First-principles data

Task: estimate the r²SCAN result for a (201)-oriented BMgO3Rb surface [P2_13, No. 198].
Answer: surface energy σ 0.80 J m-2

Q: What does r²SCAN give for a (110)-oriented AlFe3 surface [Fm-3m, No. 225]?
A: The surface energy σ is 2.10 J m-2.

Task: estimate the r²SCAN result for a (401)-oriented BaCdRh surface [C2/m, No. 12].
Answer: surface energy σ 0.56 J m-2

Task: estimate the r2SCAN+rVV10 result for a (10-11)-oriented LiAsF6·3H2O surface [P6_3mc, No. 186].
Answer: surface energy σ 0.23 J m-2